When Bi5SbS6 [P3m1] is calculated with r²SCAN+rVV10, the mean density of states in a window of roughly ±0.4 eV centred on EF is 0.131 states/eV per atom. When Hg2Mn2N [Cmmm] is calculated with TPSS, the mean density of states in a window of roughly ±0.4 eV centred on EF is 0.585 states/eV per atom and the highest spin moment of any atom is 4.009 Bohr magnetons. We ran SCAN on titanium vanadium oxide (TiV3O8) [P2/m] and found that its mean density of states in a window of roughly ±0.4 eV centred on EF is 0.385 states/eV per atom, its spin polarization near the Fermi level is 99.50 % and its highest spin moment of any atom is 1.261 Bohr magnetons. When niobium tantalum carbide (NbTa2C3) [P-3m1] is calculated with revPBE, the mean density of states in a window of roughly ±0.4 eV centred on EF is 0.335 states/eV per atom. When ordered Ta0.25Nb0.75C [Pmm2] ((100) in-plane biaxial strain of +1.2%) is calculated with GGA-PBEsol, the mean density of states in a window of roughly ±0.4 eV centred on EF is 0.229 states/eV per atom, the E(ε) − E(0) is 7.008 meV per atom and the avg. in-plane stress (+ = tension) is 8.025 GPa. When ZrMoCS [P-6m2] ((0001) in-plane biaxial strain of +0.5%) is calculated with AM05, the mean density of states in a window of roughly ±0.4 eV centred on EF is 0.520 states/eV per atom. When Pb2Si6C7Ge [P3m1] is calculated with r²SCAN+rVV10, the mean density of states in a window of roughly ±0.4 eV centred on EF is 0.123 states/eV per atom. When iron copper selenide (Fe5CuSe6) [R-3] (+1.5% biaxial strain parallel to (0001), zero out-of-plane strain) is calculated with GGA-PBE, the mean density of states in a window of roughly ±0.4 eV centred on EF is 0.995 states/eV per atom, the spin polarization near the Fermi level is -37.58 %, the highest spin moment of any atom is 2.558 Bohr magnetons, the E(ε) − E(0) is 3.459 meV per atom and the avg. in-plane stress (+ = tension) is 2.170 GPa. When tungsten dioxide (WO2) [P2_1/c] is calculated with vdW-DF-C09, the mean density of states in a window of roughly ±0.4 eV centred on EF is 0.207 states/eV per atom. We ran GGA-PBEsol on ruthenium iridium oxide (Ru3IrO8) [C2/m] and found that its mean density of states in a window of roughly ±0.4 eV centred on EF is 0.547 states/eV per atom. When Ti2Pd2GeSi [Pmn21] (on the lattice of Ti2Ni2GeSi) is calculated with GGA-PBE (remark: doubtful: the average over energy may be far from the value at the Fermi level itself, and can even change the other way), the mean density of states in a window of roughly ±0.4 eV centred on EF is 0.384 states/eV per atom. We ran GGA-PBE on TiTa5Al2C4 [P3m1] (-1.6% uniaxial strain along [11-20]) and found that its mean density of states in a window of roughly ±0.4 eV centred on EF is 0.275 states/eV per atom. We ran LDA on Ti2Ni2GeSi [P2_1/m] ((010) in-plane biaxial strain of +1%) (remark: doubtful: the average over energy may be far from the value at the Fermi level itself, and can even change the other way) and found that its mean density of states in a window of roughly ±0.4 eV centred on EF is 0.559 states/eV per atom. When Sb2S [Cmce] is calculated with GGA-PBEsol, the mean density of states in a window of roughly ±0.4 eV centred on EF is 0.467 states/eV per atom. We ran PW91 on ZrMoMnOs intermetallic [I-4m2] and found that its mean density of states in a window of roughly ±0.4 eV centred on EF is 0.931 states/eV per atom and its highest spin moment of any atom is 1.445 Bohr magnetons. We ran LAK on ordered Pd2Si0.25Ge0.75 [P-6m2] and found that its mean density of states in a window of roughly ±0.4 eV centred on EF is 0.413 states/eV per atom.